First-principles data

- (110)-oriented Sc₃InAlN₅ surface in I4mm, no. 107, 8.9 Å thick layer: MS2 electron affinity 2.8 eV
- ZrWC₂ in R-3m, no. 166, neutral interstitial O atom, 28 atoms per supercell: PBEsol electronic DOS in a window of about ±0.4 eV centered on the Fermi energy 0.295 states/eV per atom